Calculated properties

[r²SCAN+rVV10] CsTlBaPt2Ir4B7N7Te12 [P3, trigonal]: heat of formation = -0.8 eV per atom
[HSE06] Ag2HgGeTeSe3 [Cm, monoclinic]: computed minimum direct band gap = 0.39 eV, computed E_g^SOC = 0.33 eV
[r2SCAN] HfOS [P4/nmm]: shear modulus of elasticity = 98 GPa, Young's modulus (Y) = 251 GPa
[r²SCAN+U+rVV10] Fe9Si12B3O40NH8 [P1]: heat of formation = -2.3 eV per atom